compound & symmetry & system & functional & remark & result \\
\hline
wurtzite-type AlN with calcium substituted on 8.33% and titanium on 8.33% of the cation sites & - & (0001) film at -3% biaxial strain, one quasi-random Al40Ca4Ti4N48 cell & r2SCAN+rVV10 & - & density ρ 3.442 g/cm^3; effective polar phonon wavenumber perpendicular to c 659 cm⁻¹; effective polar phonon frequency along c 579 cm⁻¹ \\
a-SiN:H ([H] = 20 at.%, cell composition Si44N62H26) & - & reaction Si-N + HF → Si-F + H-N of one molecule with one Si-N bond, at one 1.76 Å bond picked as typical, with the attacked Si bonded to 4 N, and the leaving N to 3 Si at angles of 120° and 122° to the bond, with the molecule beside it, before it reacts & r2SCAN+rVV10 & the glass is a bond-switching model & Bader effective charge of the Si being attacked 3.08 e; q_Bader(leaving N) -2.29 e; net atomic charge of the molecule's F from Bader analysis -0.80 e; transferred-H Bader charge 0.69 e \\
gas-phase dissociation SiCl(OEt) → Si(OEt) + Cl & - & - & CCSD(T)//ωB97X-D3(BJ) & not checked against measurements & bond dissociation energy D_0 4.62 eV \\
a-SiO2 with a surface OH coverage of 4.1 per nm² & - & reaction Ru(chd)(CO)3 → Ru(chd)(CO)2* + CO (Ru(chd)(CO)3 = tricarbonyl(1,3-cyclohexadiene)ruthenium), 1.45 nm² cell, gas at 10 Pa & transition-state theory on ωB97M-V//r2SCAN+rVV10 & r2SCAN+rVV10 missed its lab check on sticking probabilities; a lower path may exist; one patch of a glass that a learned potential made; the slab has a lower form; with estimated vibrations & log₁₀ of the net reaction rate per surface site (s⁻¹) at 150 °C, side reactions ignored -8.1; log₁₀ of the net reaction rate per surface site (s⁻¹) at 250 °C, side reactions ignored -6.6; log₁₀ of the net reaction rate per surface site (s⁻¹) at 350 °C, side reactions ignored -5.6; log₁₀ of the net reaction rate per surface site (s⁻¹) at 450 °C, side reactions ignored -4.8 \\
monoclinic P21/c Hf0.5Zr0.5O2 co-doped with Ga (12.5%) and Nb (12.5%) on the cation sublattice & - & stress-free, one quasi-random Hf12Zr12Ga4Nb4O64 cell & HSE06 on r2SCAN+rVV10 geometries & not checked against measurements & shift of the highest occupied level from its position in the polar Pca2_1 phase, using anion alignment 0.00 eV; anion-aligned conduction band edge, with the polar Pca21 phase's conduction band edge as zero -0.10 eV \\
titanium tin carbide MAX phase & - & r2SCAN structure & LAK + Boltzmann transport with a constant mean free path & the same calculation in r2SCAN missed its lab check; so anisotropic that a polycrystal's value can lie far from the mean & ordinary Hall effect (OHE) coefficient in a weak a-axis magnetic field at 295 K (negative for electrons) -1.50 ×10⁻¹⁰ m³/C; low-field ordinary Hall coefficient R_H at 295 K for B ∥ c -1.07 ×10⁻¹⁰ m³/C; ordinary R_H at 295 K (low-field limit, directional average, negative if electron-like) -1.36 ×10⁻¹⁰ m³/C \\
COOH adsorbed on Mo(110) precovered with 2.3 (Cp) per nm² & - & 1.75 nm² cell & rev-vdW-DF2 & - & net Bader charge of the adsorbate -1.01 e; change in work function due to adsorption 0.22 eV; highest-frequency harmonic mode of the adsorbate 3466 cm⁻¹ \\
reaction CH3N(CH3)CHC(CH2)O(a) → CH3N(CH2)CHC(CH2)O(a) + H(a) on δ-Ni2Si(100), Ni termination, b < a < c axis convention & - & - & optB88-vdW//rev-vdW-DF2 & not checked against measurements & reaction energy with each species adsorbed separately 0.41 eV \\
electron-impact cracking of SiFBrI gas to SiBrI⁺ + F + 2e⁻ & - & - & B2GP-PLYP-D3(BJ)//ωB97X-D3(BJ) & not checked against measurements & thermochemical threshold at 0 K 13.52 eV \\
gas-phase dissociative ionization e⁻ + PH(tBu) → P(tBu)⁺ (rearranged) + H + 2 e⁻ & - & - & PBE0-D3(BJ)//ωB97X-D3(BJ) & not checked against measurements & thermochemical threshold at 0 K 10.22 eV \\
an adlayer of atomic Cl on Ni/Si-terminated NiSi(010) (axes b < a < c) & - & 1.16 nm² cell & rev-vdW-DF2 & not checked against measurements & average formation energy per adsorbed species at 0.9 per square nanometre, relative to Cl2 in the gas phase -2.20 eV; average formation energy per adsorbed species at 3.5 per square nanometre, relative to Cl2 in the gas phase -2.19 eV; average formation energy per adsorbed species at 5.2 per square nanometre, relative to Cl2 in the gas phase -2.13 eV; average formation energy per adsorbed species at 6.9 per square nanometre, relative to Cl2 in the gas phase -2.00 eV; average formation energy per adsorbed species at 8.7 per square nanometre, relative to Cl2 in the gas phase -1.87 eV; average formation energy per adsorbed species at 10.4 per square nanometre, relative to Cl2 in the gas phase -1.70 eV \\
gas-phase dissociative ionization e⁻ + InMeCl2 → InCl2⁺ + CH3 + 2 e⁻ & - & - & PBE0-D3(BJ)//ωB97X-D3(BJ) & not checked against measurements & thermochemical threshold at 0 K 10.71 eV \\
wurtzite-type AlN with magnesium substituted on 8.33% and tantalum on 4.17% of the cation sites & - & stress-free, one quasi-random Al42Mg4Ta2N48 cell & r2SCAN+rVV10 & - & average Bader charge per Al atom 2.50 e; average Bader charge per Mg atom 1.70 e; average Bader charge per Ta atom 2.51 e; average Bader charge per N atom -2.43 e \\
BaCu2Sb2 & P4/nmm, No. 129 & r2SCAN structure & r2SCAN with spin–orbit coupling + Boltzmann transport with a constant mean free path & the same calculation in r2SCAN missed its lab check; so anisotropic that a polycrystal's value can lie far from the mean & Hall carrier concentration n_H at 295 K (from the magnitude of the mean R_H) 1.08 ×10²² cm⁻³; Hall mobility at 295 K divided by the mean free path in nm 2.77 cm²/(V s) \\
gaseous BBr3(CO)⁻ & - & doublet, anion of: tribromo(carbonyl)boron & ωB97X-D3(BJ) & - & largest Br–B–C bond angle 112 ° \\
amorphous-phase InGaZnO4 & - & O atom (neighbours Ga at 1.84 Å (which has 4 O), In at 2.12 Å (5 O), In at 2.16 Å (5 O); 3.27 Å from the defect) at an O vacancy holding one H (charge -1; as H on metal; the missing O was bonded to 3 In and 1 Ga; nearest metals Ga at 1.5 Å, Zn at 1.9 Å, Ga at 2.2 Å, Zn at 3.2 Å and Ga at 3.3 Å) & r²SCAN & such values missed their lab check; a learned potential made the glass; metals trap two of the electrons, and in HSE06 such forms are almost never as stable as charge +1 & ¹⁷O quadrupole coupling C_Q (eQV_zz/h) 5.13 MHz; quadrupole asymmetry parameter η 0.32 \\